Within PET-MAD-S 1.6 (machine-learned potential), tetragonal LaAuGa₂Al₄ (P4/mmm) is found to have a volume per atom of 19 Å³ per atom. Within HISS, monoclinic MgPtZn (Pm) is found to have a calculated bandgap of 0.0 eV. tetragonal HfNi₆Sb (P4/mmm) was studied in r²SCAN, where its ab-plane electron-phonon resistivity at 300 K equals 24.90 μΩ·cm, its phonon-limited resistivity along the c axis at 300 K equals 48.26 μΩ·cm, its dimensionless electron–phonon coupling λel-ph equals 0.179 and its mean free path of electrons at 300 K equals 8.822 nm. Within evGW0@r2SCAN, rhombohedral NaB₂NbO₆ (R3̄) is found to have a calculated bandgap of 5.8 eV. Within r2SCAN+rVV10, monoclinic PdSeO₃ (P2₁/m) (-1.6% equibiaxial strain in (001)) is found to have a lowest q = 0 optical phonon frequency ν_opt (minus sign if imaginary) of 98.84 cm⁻¹. monoclinic LaHgHfBi₃ (P2₁/m) was studied in GGA-PBEsol, where its K0 equals 60 GPa. Within SOGGA, orthorhombic HfCoCuAl (Pmm2) is found to have a volume per atom of 14 Å³ per atom. Within HSE, orthorhombic TiPtPd₂ (Cmcm) (cell parameters taken from TiPtNi₂) is found to have an electronic density of states near the Fermi level (within about 0.2 eV) of 0.221 states/eV per atom. tetragonal Ba₃Mn₂S₆ (I4/mmm) was studied in r²SCAN, where its total magnetic moment per atom equals 0.8 μB per atom. Within r²SCAN, LaPt4Zn (F-43m) is found to have a volume per atom of 18 Å³ per atom. Within MACE-MPA-0 (machine-learned potential), rhombohedral Ga₄BAs₅ (R3m) is found to have a K0 of 71 GPa. tetragonal AgCuGa₄ (P4/mmm) was studied in BEEF-vdW, where its electronic density of states near the Fermi level (within about 0.4 eV) equals 0.340 states/eV per atom.